Computed values

formula, symmetry, system, theory, result
GaLi2, Cmcm, -, OFR2, density of states within about 0.2 eV of the Fermi level 0.229 states/eV per atom
Y3SbTe2, P-3m1, on the lattice of In3SbTe2, DFT (r2SCAN), phonon-limited resistivity at 300 K 35 μΩ cm